Simulation summary

We ran DFT-PBEsol on the Bi₂Zn₂Ca (10-11) surface in P-3m1, #164 (10.4 Å film) and found that its electron affinity χ is 3.86 eV.
We ran optPBE-vdW on the CoLaPoO₆ (11-20) surface in P312, #149 (5.2 Å film) and found that its electron affinity χ is 5.75 eV.
When the AgYCaS₃ (100) surface in P2₁/m, #11 (21.9 Å film) is calculated with DFT-r2SCAN, the electron affinity χ is 4.49 eV.
We ran DFT-PBEsol on the cesium borohydride (001) surface in F-43m, #216 (14.4 Å film) and found that its electron affinity χ is 1.06 eV.
We ran TASK on the ScKSe₂ (11-20) surface in R-3m, #166 (9.9 Å film) and found that its electron affinity χ is 2.22 eV.
We ran r2SCAN+D3(BJ)-ATM on a two-dimensional structure of ZrGeSeTe₃ in Cmc2₁, #36 (1 layer) and found that its electron affinity χ is 3.86 eV.
When the (001) surface of YGaF6 in Fm-3m (16.2 Å film) is calculated with HISS, the electron affinity χ is 2.79 eV.
When the rubidium hexafluorohafnate (11-20) surface in P-3m1, #164 (12.2 Å film) is calculated with OFR2, the electron affinity χ is 1.46 eV.
When the Zn₃BeSeTe₃ (010) surface in Cm, #8 (6.2 Å film) is calculated with HISS, the electron affinity χ is 3.24 eV.
When a two-dimensional structure of Sn₅S₆Se₄ in C2/m, #12 (2 layers) is calculated with HISS, the electron affinity χ is 5.03 eV.
When the Cd₂BeSeTe₂ (010) surface in Imm2, #44 (8.5 Å film) is calculated with HSEsol, the electron affinity χ is 3.58 eV.
We ran DFT-HSE06 on a two-dimensional structure of Sn₂ZrS₂Se₄ (remark: doubtful) and found that its electron affinity χ is 5.38 eV.
We ran DFT-HSE06 on the double perovskite ScCa₂SbO₆ (010) surface (11.3 Å film) and found that its electron affinity χ is 3.05 eV.
We ran r2SCAN+rVV10 on a neutral carbon-on-chlorine antisite in a sheet of CoC₄N₂H₄Cl₂ (26-atom cell) (remark: doubtful) and found that its electron affinity χ is 3.90 eV.
When the Sc₂YLaO₆ (010) surface in Pmn2₁, #31 (11.5 Å film) is calculated with r2SCAN+D3(BJ)-ATM, the electron affinity χ is 1.72 eV.
When the CdCa₂Sb₂ (010) surface in Pnma, #62 (6.9 Å film) is calculated with DFT-PBEsol, the electron affinity χ is 3.90 eV.
We ran DFT-HSE06 on the HgSn₅Se₆ (010) surface in C2/m, #12 (12.5 Å film) (remark: doubtful: this k-mesh is coarse for a metal) and found that its electron affinity χ is 3.76 eV.
When the (010) surface of RbKS in Pnma (9.9 Å film) is calculated with DFT-HSE06, the electron affinity χ is 1.14 eV.
When the Zn₂HgO₃ (010) surface in Fdd2, #43 (15.3 Å film) is calculated with DFT-PBEsol, the electron affinity χ is 5.39 eV.
We ran HSEsol on the CrNaCs₂F₆ (110) surface in Fm-3m, #225 (12.2 Å film) and found that its electron affinity χ is 1.59 eV.
When the Bi₂Ni₂ZrMg (110) surface in I-42d, #122 (10.9 Å film) is calculated with HSE12s, the electron affinity χ is 3.83 eV.
We ran HISS on the (010) surface of KTlCdSnTe4 in I222 (8.4 Å film) and found that its electron affinity χ is 3.87 eV.
When the SnSr₂S₃ (001) surface in C2/c, #15 (11.9 Å film) is calculated with DFT-PBEsol, the electron affinity χ is 1.78 eV.
We ran r2SCAN+D3(BJ) on a two-dimensional structure of BiSbS₃ in C2/m, #12 (1 layer) and found that its electron affinity χ is 4.73 eV.
When the (010) surface of Cs2SnHg2Te4 in C2/m (7.0 Å film) is calculated with sX-LDA, the electron affinity χ is 2.70 eV.
When a two-dimensional structure of uranyl fluoride in R-3m, #166 (1 layer) is calculated with HSE06+D3(BJ), the electron affinity χ is 5.26 eV.
When a sheet of InRhF6 in C2/m (1 layer) is calculated with SCAN, the electron affinity χ is 5.39 eV.
We ran DFT-PBEsol on the GeSi₅ (100) surface in Pmn2₁, #31 (7.7 Å film, hydrogen-capped) and found that its electron affinity χ is 3.56 eV.
We ran TASK on the lithium superoxide (001) surface in Pbca, #61 (11.0 Å film) and found that its electron affinity χ is 4.22 eV.
We ran r2SCAN+D3(BJ) on the (100) surface of Ba2ThAg2Se5 in C2/m (12.7 Å film) and found that its electron affinity χ is 3.07 eV.
When the Ga₃In₂As₂Sb₃ (100) surface in Imm2, #44 (4.3 Å film) is calculated with DFT-r2SCAN, the electron affinity χ is 4.06 eV.
We ran DFT-HSE06 on the zinc selenide (11-20) surface in R3m, #160 (8.0 Å film) and found that its electron affinity χ is 3.40 eV. In experiments on ZnSe (F-43m), the electron affinity is 4.09 eV (approximate value).